Calculated properties

With DFT (PBEsol), we obtain for CrKP₂O₇ (C2) (same cell size and shape as KCrAs₂O₇) a calculated band gap of 1.48 eV. With DFT (PBE), we obtain for Ta4Nb3C7 (R-3m) (+1.5% biaxial strain in the (0001) plane) a calculated band gap of 0.00 eV.